CdHg7S6Se2 [P3m1] / MACE-MPA-0 (machine-learned potential) / elastic constant C44 11.96 GPa / Poisson's ratio (Hill average) 0.360 / longitudinal speed of sound in a polycrystal 3.049 km/s / transverse speed of sound in a polycrystal 1.425 km/s / elastic Debye temperature 157.4 K
Co2Pt7 [No. 69] / PET-OMat-S (machine-learned potential) / lowest optical phonon at the zone centre (negative if imaginary) 77.01 cm⁻¹